DFT results

When Sc5SeP4 (R-3m) is calculated with r2SCAN, the average DOS within approximately ±0.2 eV of the Fermi level is 0.218 states/eV per atom.

When V5MnSi2 (P-4m2) (-0.75% uniaxial strain along [001]) is calculated with AM05, the average DOS within approximately ±0.2 eV of the Fermi level is 0.719 states/eV per atom.

When B2 RhIn (+3% biaxial strain in the (001) plane, other dimensions held) is calculated with SG4, the average DOS within approximately ±0.2 eV of the Fermi level is 0.561 states/eV per atom, the mean Fermi velocity ⟨v_F⟩ is 3.947 10⁵ m/s, the energy difference ΔE with respect to the unstrained lattice is 28.31 meV per atom and the ⟨σ_∥⟩ (tension positive) is 9.197 GPa.

When MgCoAu2B (P4/mmm) (on the lattice of MgCoCu2B) is calculated with HSE06, the average DOS within approximately ±0.2 eV of the Fermi level is 0.197 states/eV per atom, the spin polarization around the Fermi energy is 1.85 % and the largest local magnetic moment (spin contribution) is 1.558 μB.

When NaAu3GeTe4 (P-43m) is calculated with HSE06 (remark: doubtful), the average DOS within approximately ±0.2 eV of the Fermi level is 0.597 states/eV per atom.

We ran LDA on BaSr2Li4 (Immm) and found that its average DOS within approximately ±0.2 eV of the Fermi level is 0.724 states/eV per atom.

When NbAlMo6 (P4/mmm) is calculated with r2SCAN, the average DOS within approximately ±0.2 eV of the Fermi level is 0.824 states/eV per atom.

We ran AM05 on InTe-II (+2.4% uniaxial strain along [111]) and found that its average DOS within approximately ±0.2 eV of the Fermi level is 0.480 states/eV per atom, its mean Fermi velocity ⟨v_F⟩ is 9.611 10⁵ m/s, its energy difference ΔE with respect to the unstrained lattice is 2.606 meV per atom and its uniaxial tensile stress (negative in compression) is 1.028 GPa.